{"compound": "ordered Hf₀.₅Zr₀.₅O₂", "space_group": "Pc", "system": "Ta at the Hf position neighboring Y at the Zr position, compositionally ordered alloy", "method": "hybrid DFT (HSE06)", "remark": "some electrons of Ta_Hf–Y_Zr(-4) may be the host's own; some electrons of Ta_Hf(-3) may be the host's own", "E_bind (isolated defects minus complex) for Ta_Hf⁻³ + Y_Zr⁻¹ ⇌ (Ta_Hf–Y_Zr)⁻⁴ [eV]": -0.29}